Calculated properties

Q: What does PBEsol on HSE06 geometries give for Ga_Si-O_i in 4H-carborundum in P63mc (4H polytype, charge 0, spin 1/2, on the quasi-cubic site of Si, about Cs symmetry)?
A: The net spin on all the C atoms is 0.80 electrons, the net spin on all the Ga atoms is 0.01 electrons, the net spin on all the O atoms is 0.10 electrons and the net spin on all the Si atoms is 0.09 electrons.

Task: estimate the r²SCAN result for W_Hf-V_Hf in monoclinic hafnium dioxide (net spin 1 μB at charge -1 and 0 μB at charge -2) (remark: one charge is never the lowest (negative U); such values missed their lab check).
Answer: effective phonon energy (charge -1, along the -1/-2 configuration coordinate) 28 meV, relaxation energy (charge -2, from the geometry of charge -1) 1.42 eV, Huang Rhys factor (charge -2, from the geometry of charge -1) 38, effective phonon energy (charge -2, along the -1/-2 configuration coordinate) 33 meV and emission width at 0 K (electron capture at charge -1) 0.56 eV